DFT results

With DFT-r2SCAN, we obtain for N<sub>6</sub>Sc<sub>3</sub>TaZr<sub>2</sub> (C2/m) a reflectivity at 450 nm of 12 %, a reflectivity at 550 nm of 77 %, a reflectivity at 633 nm of 85 % and a reflectivity at 650 nm of 86 %.
With DFT-r2SCAN, we obtain for Ga<sub>4</sub>Rh<sub>5</sub>Zr (P4/mmm) a reflectivity at 450 nm of 47 %, a reflectivity at 550 nm of 49 %, a reflectivity at 633 nm of 52 % and a reflectivity at 650 nm of 52 %.